Computed values

HSE predicts that Sn2GeO6 (space group P321) has a calculated VBM–CBM gap of 3.37 eV.
RPBE gives the (101) surface of CuZn2AlS4 (space group I-42m, no. 121) a ΔE_ads of undissociated H2O at the RPBE level of -0.63 eV.
r²SCAN predicts that the (010) surface of AuSnO4 (space group Cmmm, no. 65) has a workfunction of 7.61 eV.
r²SCAN+rVV10 predicts that Ba2CaCu2Si2 (space group P-3m1, no. 164) has a ΔHf of -0.36 eV per atom.
r²SCAN+U gives Ca2FeCrO5 (space group Pmc2_1, no. 26) a ΔHf of -2.61 eV per atom.
PET-MAD, on structures that it relaxed and DFT didn't predicts that the (10-1) surface of Ba2MnO3 (space group C2/c, no. 15) (remark: on (10−1), with the saddle 0.52 eV below the gas) has an activation energy for dissociative chemisorption of H2(g) (ML potential energies and geometries) of 0.00 eV.
r²SCAN+rVV10 gives the (102) surface of Y3InS (space group Pnma, no. 62) a workfunction of 3.68 eV.
r²SCAN+rVV10 predicts that the (101) surface of ordered GaSb0.2As0.8 (space group P2_1, no. 4) has a surface formation energy of 0.73 J m⁻².
r²SCAN gives Ta2WSb (space group P4/nmm) a mass per unit volume of 13.83 g/cm3, an energy relative to competing phases of 100 meV/atom, an E_coh per atom of 6.67 eV per atom and a total density of states (TDOS) at EF of 0.44 per eV per atom.
r²SCAN predicts that MgAuGa (space group Pnma, no. 62) has a total magnetic moment per atom of 0.00 Bohr magnetons per atom.
HSE gives Dy2O3 (space group P-3m1, no. 164) (remark: 4f levels left out) a calculated lowest direct bandgap of 5.95 eV. In the lab, Dy2O3 (Ia-3) shows a band gap of 5.0 eV.
GGA-PBEsol gives TiMo2In2C2 (space group P63/mmc) a total magnetic moment per atom of 0.00 Bohr magnetons per atom.
GGA-PBEsol predicts that Ti3Nb3Pb2B (space group P-62m, no. 189) has a B0 of 122 GPa.
r²SCAN gives Rb2Sr2GeNb2O10 (space group P4/mmm) a B0 of 103 GPa.
HSE06+D3 predicts that TlYSe2 (space group R-3m, no. 166) has an average volume per atom of 27.5 A^3/atom.
r²SCAN+rVV10 predicts that KTaAs2 (space group I-4m2, no. 119) (spin polarisation off) has an average volume per atom of 27.4 A^3/atom.
HSE gives NaGaGe2Se6 (space group Cc, no. 9) a calculated lowest direct bandgap of 2.34 eV and a bandgap calculated with spin–orbit coupling (SOC) of 2.28 eV.
r²SCAN predicts that LiZr3Rh2N (space group Fd-3m) has an average volume per atom of 15.3 A^3/atom.
r²SCAN predicts that the (041) surface of LaReBeB3 (space group Pbam, no. 55) has a workfunction of 3.60 eV.
r²SCAN predicts that the (01-12) surface of Sr9Sn3O2 (space group P-3m1, no. 164) has a surface formation energy of 0.56 J m⁻².
r²SCAN gives the (01-17) surface of SrO (space group P-3m1, no. 164) (remark: on (01−17), C next to Sr, H to O and Sr) a r2SCAN activation energy for dissociation of adsorbed CH4 of 0.47 eV, a CH4 dissociation barrier starting from the gas-phase molecule at the r2SCAN level of 0.22 eV and an ETS for CH4 dissociation in r2SCAN of 0.22 eV.
r²SCAN gives RbThTi2O6 (space group Pm-3m, no. 221) (remark: the magnetic order is undecided) a total magnetic moment per atom of 0.10 Bohr magnetons per atom.
HSE predicts that Li2CuVO4 (space group Pmn2_1, no. 31) has a calculated VBM–CBM gap of 2.77 eV.
DD-RSH-CAM with spin-orbit coupling gives Ba3HfO5 (space group P4/mmm) a calculated bandgap difference (lowest direct − fundamental, DD-RSH-CAM) of 0.04 eV.